DFT results

Within PET-OMat-S (machine-learned potential), Sc6RuP2 [P-62m] is found to have a bulk modulus of 87 GPa. ordered Ge0.1Si0.9 [I-4] was studied in PET-OMAD-S (machine-learned potential), where its bulk modulus equals 86 GPa. Within PET-OMAD-S (machine-learned potential), Ca3Sr3As4P2 [P-62m] is found to have a bulk modulus of 47 GPa. Within SevenNet-0 (machine-learned potential), LiTaNb2O8 [Cm] is found to have a bulk modulus of 101 GPa. LaPt3Zn2 [P6/mmm] was studied in SevenNet-0 (machine-learned potential), where its bulk modulus equals 153 GPa. Ba2PbF6 [Immm] was studied in optB88-vdW, where its bulk modulus equals 75 GPa. BaSrSi4 [F-43m] was studied in PBEsol, where its bulk modulus equals 33 GPa. ordered HgS0.75Se0.25 [I4/mmm] was studied in PET-MAD-S 1.6 (machine-learned potential), where its bulk modulus equals 68 GPa. Within PBEsol, Ga9NAs8 [P31m] is found to have a bulk modulus of 75 GPa. Within PBEsol, ZrRu3Si2 [P6/mmm] is found to have a bulk modulus of 227 GPa. Ga2IBr [C2/m] was studied in rVV10, where its bulk modulus equals 17 GPa. ordered Cd0.25Hg0.25Zn0.5Se [I-4] was studied in MACE-MPA-0+D3(BJ) (machine-learned potential), where its bulk modulus equals 54 GPa. Li2CuAsS4 [I-42m] was studied in MACE-MPA-0 (machine-learned potential), where its bulk modulus equals 39 GPa. Sc3Cu2Zn [P4/mmm] was studied in PET-OMat-S (machine-learned potential), where its bulk modulus equals 79 GPa. HfNiAg [I4mm] was studied in PBEsol, where its bulk modulus equals 152 GPa. Nb4B2SnO [P-6m2] was studied in HSE06, where its bulk modulus equals 194 GPa.